Calculated properties

| Formula | Case | Theory | Remark | d(O–Hf) [Å] | d(O–Hf_ads) [Å] | H···A contact length of the accepted hydrogen bond (D = O) [Å] |
|---|---|---|---|---|---|---|
| OH-terminated m-HfO2(-111) (terminal OH: 2.3 nm⁻², bridging OH: 2.3 nm⁻²) | surface O atom (bonded to Hf, and to Hf of the adsorbate; accepting an H bond from O; level with the adsorbate-free surface's top heavy atom) beside the adsorbed product of the step O-Hf(OMe)3* + H2O → O-Hf(OH)(OMe)2* + MeOH (earlier: Hf(OMe)4 monomer binds at O-H and loses OMe as MeOH), coverage 0.76 per nm² | r²SCAN+rVV10 | the product may have lower forms | 2.05 | 1.92 | 1.98 |